GGA-PBE run on ordered CdSe0.5Te0.5 (space group R3m) (remark: without LO-TO splitting) finished: highest optical phonon frequency at Γ = 163 cm-1
GGA-PBEsol run on BiKF4 (space group Cmmm) (remark: without LO-TO splitting) finished: highest optical phonon frequency at Γ = 441 cm-1
r2SCAN meta-GGA run on ordered AlSb0.75P0.25 (space group P-43m) (remark: without LO-TO splitting) finished: highest optical phonon frequency at Γ = 364 cm-1
revPBE run on GeSi5 (space group Imm2) (remark: without LO-TO splitting) finished: highest optical phonon frequency at Γ = 488 cm-1
PET-MAD-S 1.6 (machine-learned potential) run on MgNa2F4 (space group I4/mmm) (remark: without LO-TO splitting) finished: highest optical phonon frequency at Γ = 598 cm-1
MACE-MPA-0 (machine-learned potential) run on AgCuGa2O4 (space group P-6m2) (remark: without LO-TO splitting) finished: highest optical phonon frequency at Γ = 660 cm-1
SevenNet-0 (machine-learned potential) run on ordered Hf0.5Ti0.5N (space group P-6m2) (remark: without LO-TO splitting) finished: highest optical phonon frequency at Γ = 643 cm-1
PET-OMat-S (machine-learned potential) run on Ga5BP6 (space group P3m1) (remark: without LO-TO splitting) finished: highest optical phonon frequency at Γ = 707 cm-1